DFT results

Formula  System  Method  Remark  Result
interstitial F at the Σ3 (112)[1-10] symmetric tilt grain boundary in L12 Al3Sc  one solute atom per 1.64 nm²  RPBE  not checked against measurements; the cut leaves faces that lie above the crystal's plain ones  Rice-Wang change in the work of separation per solute atom (negative if embrittling) (solute at its most stable site on either fracture surface) -2.14 eV
the gas-phase ion-pair formation e⁻ + GeMe3(OSiMe3) → GeMe2(OSiMe3)⁺ + CH3⁻ + e⁻  -  ωB97M-V//ωB97X-D3(BJ)  not checked against measurements  thermochemical threshold energy at 0 K 9.55 eV
bare Ru(0001) slab  (2,4-dimethylpentadienyl)(ethylcyclopentadienyl)ruthenium adsorbed on a full inhibitor layer of (dimethylamino)trimethylsilane (bound by SiMe3(NMe2) → SiC5H14N* + ½ H2; 1.9 per nm²), less one molecule per cell,, 1.57 nm² cell  optB88-vdW//r2SCAN+rVV10  not checked against measurements  molecular adsorption energy (negative if bound) -1.32 eV
reaction Al(CH3CH(CH2)CH3)(EtCp)* → Al(CH3CH(CH2)CH3)* + (EtCp)* on Al/Ir-terminated IrAl(110)  -  rev-vdW-DF2  -  Al-C distance in the transition state (breaking bond) 2.50 Å; magnitude of the transition state's imaginary frequency (rigid slab) 119 cm-1; net Bader charge on the adsorbate in the transition state 0.67 e; zero-point correction to the forward barrier -0.01 eV
SiClOH* ⟶ OH* + SiCl* dissociation on the mixed Ru/Si-terminated (110) facet of RuSi (CsCl type)  -  harmonic transition-state theory on r2SCAN+rVV10//rev-vdW-DF2  the same calculation in rev-vdW-DF2 missed its lab check on barriers  log10 of the forward rate constant in s⁻¹ (200 °C) -1.9; log10 of the forward rate constant in s⁻¹ (300 °C) 0.5; log10 of the forward rate constant in s⁻¹ (400 °C) 2.3; log10 of the backward rate constant in s⁻¹ (300 °C, per site at unit coverages) 7.7
gas-phase dissociation GeH2(iPr)⁻ → GeH2 + iPr⁻  -  ωB97M-V//ωB97X-D3(BJ)  not checked against measurements  dissociation energy at 0 K 3.61 eV
unsupported (011) nanosheet comprising 8 cationic layers of orthorhombic Pca21-HfO$_{2}$  polar axis c, with 1 × (O replaced by 2 F) on each face per 37 Å² cell  r2SCAN on r2SCAN+rVV10 geometries  not checked against measurements; it may have no barrier to the lower form; only metastable  vacuum level at the polarization's positive face minus that at its negative face -1.32 eV
R3m InGaZnO$_{4}$ with 25% of the Zn atoms replaced by Hf (3.1×10²¹ cm⁻³)  crystal with Ga and Zn in separate layers, periodic array of neutral dopants, at the undoped r2SCAN lattice, no spin-orbit coupling  TASK on r2SCAN geometries  the same calculation in HSE06 missed its lab check  rise of the absorption edge (undoped host with as many electrons in rigid bands) 2.625 eV; optical effective mass (undoped host with as many electrons in rigid bands) 0.783 m_e; unscreened plasma energy (undoped host with as many electrons in rigid bands) 3.29 eV
one Mo atom on free-standing monolayer 1H-MoS2 with a vacancy of one Mo and three of its S neighbours (cut from the upper face)  where it lands from below  r2SCAN+rVV10  this method missed its lab check  height above the sheet's mid-plane -0.11 Å
(110) twin boundary in monoclinic ZrO$_{2}$  -  r2SCAN  from thin grains and few k-points, so it can be tenths of an eV off; the two grains' band edges are offset, which narrows the gap; a lower structure may exist  highest occupied level relative to the bulk valence band maximum 0.02 eV; lowest empty level relative to the bulk conduction band minimum 0.20 eV
(OH)_Te in free-standing monolayer 2H-MoTe$_{2}$  -  HSE06  the same atoms are lower as another defect; such sites, shapes and spins missed their lab check  net spin moment (charge +1) 0.0 μB
glassy Ga$_{2}$O$_{3}$  Ga atom (bonded to 5 O; 2.05 Å from the defect) at an O vacancy (charge 0; the missing O was bonded to 3 Ga; nearest metals Ga at 1.5 Å, Ga at 1.7 Å, Ga at 2.0 Å, Ga at 2.8 Å and Ga at 3.1 Å)  r2SCAN  such values missed their lab check; a learned potential made the glass  quadrupole coupling C_Q of ⁷¹Ga 6.7 MHz; field-gradient asymmetry η 0.60
non-crystalline SiO$_{2}$ with an areal fluorine density of 4.1 atoms nm⁻²  reaction aniline → NHPh* + H* (by N-H scission, opening one of the surface's Si-O bonds), 1.45 nm² cell, gas at 10 Pa  transition-state theory on r2SCAN+rVV10  this method missed its lab check on sticking probabilities; one patch of a glass that a learned potential made; the product can fall back, so it assumes a further step that takes 1 s; the slab has a lower form; with estimated vibrations  log10 of the net rate per site in s⁻¹, ignoring competing reactions (150 °C) -11.3; log10 of the net rate per site in s⁻¹, ignoring competing reactions (250 °C) -11.9; log10 of the net rate per site in s⁻¹, ignoring competing reactions (350 °C) -12.2; log10 of the net rate per site in s⁻¹, ignoring competing reactions (450 °C) -12.5
the aqueous cleavage of the Si-O bond of SiF3-OSi(OSiH3)3 (a cluster model of SiO2) by water  3 further explicit waters, in pure water, associative path  ωB97M-V/SMD//B3LYP-D4  this method missed its lab check  electronic energy of the third intermediate relative to the separated reactants (adduct) -41.9 kJ/mol; electronic energy of the fourth transition state relative to the separated reactants (Si-O breaks) -35.6 kJ/mol; electronic energy of the product complex relative to the separated reactants -44.0 kJ/mol
stepped 4H-SiC(000$\bar{1}$) surface with bilayer steps, H-terminated except at the reaction site  reaction GeH4(g) → GeH3* + H* (dissociative adsorption; GeH3 goes to the C atom and H to the Si atom) at an atom of a step's edge and a top atom bonded to it (bare Si and bare C), 2.62 nm² cell  r2SCAN+rVV10  -  length of the new Ge-C bond in the product 1.96 Å; length of the new H-Si bond in the product 1.50 Å
beta-trisilicon tetranitride  defect pair of an O substitutional on N and a Mg substitutional on Si, charge 0, spin 1/2, on the N site with 3 Si at a mean 1.74 Å, about C1 symmetry, nucleus: Si with 4 N at 1.72 to 1.74 Å, 1.74 Å from the atom with the most spin, the lower in isotropic coupling's size of 2 such  r2SCAN on HSE06 geometries  the isotropic part lacks core polarization  isotropic ²⁹Si hyperfine coupling a 26.6 MHz; axial ²⁹Si hyperfine coupling b (A∥ = a + 2b) 0.39 MHz
gas-phase dissociative ionization e⁻ + GeMe3(vinyl) → GeMe2(vinyl)⁺ + CH3 + 2 e⁻  -  r2SCAN-D4//ωB97X-D3(BJ)  not checked against measurements  thermochemical threshold energy at 0 K 9.39 eV
CH$_{3}$ on the Hf/N-terminated (100) surface of HfN  -  RPBE//rev-vdW-DF2  the same calculation in rev-vdW-DF2 missed its lab check on binding energies; the program warned about an electronic state  harmonic free energy of adsorption at 10 Pa (200 °C) -1.05 eV; harmonic free energy of adsorption at 10 Pa (300 °C) -0.84 eV; harmonic free energy of adsorption at 10 Pa (400 °C) -0.62 eV
bare RuAl(110)  C atom (in C2H5S; bonded to 3 H and C) of reacted EtSH (split into C2H5S (on Ru) and H (on Ru)), coverage 1.00 per nm²  r2SCAN ΔSCF on r2SCAN+rVV10 geometries  not checked against measurements; other products may be lower  core-level C 1s binding-energy shift (relative to C bonded to 3 H and C in gaseous EtSH, after adding the adsorbate-free surface's work function) -1.38 eV; initial-state part of the C 1s shift (relative to C bonded to 3 H and C in gaseous EtSH, after adding the adsorbate-free surface's work function) 0.55 eV; final-state (screening) part of the C 1s shift (relative to C bonded to 3 H and C in gaseous EtSH, after adding the adsorbate-free surface's work function) -1.93 eV
isolated molybdenum adatom on the (110) surface of copper subjected to 3% tensile biaxial strain  -  transition-state theory on RPBE with r2SCAN+rVV10's prefactor  not checked against measurements; the adatom is metastable, as it's lower once it enters or rearranges the surface; only a scale, as the barrier is under 3 kT  rate per path of hopping in the easiest direction (400 °C) 1.2e+11 s⁻¹
As-doped 2H-WSe$_{2}$ (P63/mmc, 6.25% of Se sites substituted, 2.0×10²¹ cm⁻³)  bulk layered crystal, periodic array of neutral dopants, at the undoped r2SCAN+rVV10 lattice, no spin-orbit coupling  TASK on r2SCAN+rVV10 geometries  not checked against measurements  shift on doping of the lowest level into which the valence band edge splits -0.728 eV; spectral weight of the lowest level into which the valence band edge splits 11 %; shift on doping of the second-lowest level into which the valence band edge splits 0.248 eV; spectral weight of the second-lowest level into which the valence band edge splits 88 %
gaseous CoCl(CO)  name: carbonylchlorocobalt  ωB97X-D3(BJ)  -  zero-point energy 0.244 eV; lowest harmonic wavenumber 60 cm-1; highest harmonic wavenumber 2196 cm-1
an extra Pb atom in hydrogenated amorphous silicon carbonitride (SiCN:H) with 39% H  charge 0, mean over cells' lowest sites  r2SCAN+rVV10 on r2SCAN geometries  not checked against measurements; the glass is a bond-switching model  solution energy (against bulk Pb) 1.11 eV; solution energy (against a free Pb atom) -1.99 eV
low-density a-InGaZnO$_{4}$ model with ρ = 5.53 g·cm⁻³  O atom (bonded to 1 In, 1 Ga and 1 Zn at 1.85 to 2.04 Å), defect-free, quenched sample 5  HSE06 on r2SCAN geometries  such values missed their lab check; a learned potential made the glass; the sign means little, as η is near 1  quadrupole coupling C_Q of ¹⁷O 4.71 MHz